{"formula": "orthorhombic Au5Bi", "sg": "No. 65", "xc": "DFT-r2SCAN", "density of states at the Fermi level [per eV per atom]": 0.33}
{"formula": "La2Co4GaAl", "sg": "P-3m1", "xc": "DFT-r2SCAN", "density of states at the Fermi level [per eV per atom]": 0.57}
{"formula": "tetragonal Ba2IrAuN", "sg": "No. 123", "xc": "r2SCAN+rVV10", "density of states at the Fermi level [per eV per atom]": 0.37}
{"formula": "tetragonal Ti2Co5ZnB2", "sg": "No. 127", "xc": "DFT-r2SCAN", "density of states at the Fermi level [per eV per atom]": 0.30}
{"formula": "τ-boride Co21Al2B6", "xc": "DFT-r2SCAN", "density of states at the Fermi level [per eV per atom]": 0.84}
{"formula": "orthorhombic LaYMg14", "sg": "No. 38", "xc": "DFT-r2SCAN", "density of states at the Fermi level [per eV per atom]": 0.53}
{"formula": "monoclinic V3Cr7", "sg": "No. 12", "xc": "DFT-r2SCAN", "density of states at the Fermi level [per eV per atom]": 0.66}
{"formula": "monoclinic Sr2NiSbO6", "sg": "No. 12", "xc": "r2SCAN+U", "density of states at the Fermi level [per eV per atom]": 0.021}
{"formula": "Mg6PtAg5", "sg": "Cmmm", "xc": "DFT-r2SCAN", "density of states at the Fermi level [per eV per atom]": 0.30}
{"formula": "ReIr", "sg": "P-6m2", "xc": "DFT-r2SCAN", "density of states at the Fermi level [per eV per atom]": 0.64}
{"formula": "tetragonal Rb3Cu2Br2Cl5", "sg": "No. 139", "xc": "r2SCAN+U+rVV10", "density of states at the Fermi level [per eV per atom]": 0.15}
{"formula": "La2PdAu", "sg": "Pmc21", "xc": "DFT-r2SCAN", "density of states at the Fermi level [per eV per atom]": 0.84}
{"formula": "trigonal ZrPd3In2", "sg": "No. 164", "xc": "DFT-r2SCAN", "density of states at the Fermi level [per eV per atom]": 0.51}
{"formula": "tetragonal MgHf2", "sg": "No. 139", "xc": "DFT-r2SCAN", "density of states at the Fermi level [per eV per atom]": 0.43}
{"formula": "hexagonal SrCa2Cu6", "sg": "No. 191", "xc": "DFT-r2SCAN", "density of states at the Fermi level [per eV per atom]": 0.39}
{"formula": "monoclinic Mg2HfNb3N6", "sg": "No. 12", "xc": "DFT-r2SCAN", "density of states at the Fermi level [per eV per atom]": 0.28}